Simulation summary

When Gd2ThP3 (Immm) is calculated with DFT (r2SCAN), the mean Gd Bader volume is 17.6 Å^3, the mean Th Bader volume is 22.1 Å^3 and the mean P Bader volume is 29.4 Å^3.
We ran r2SCAN+rVV10 on KScP2Se7 (C2) and found that its mean K Bader volume is 23.1 Å^3, its mean Sc Bader volume is 10.9 Å^3, its mean P Bader volume is 14.9 Å^3 and its mean Se Bader volume is 34.7 Å^3.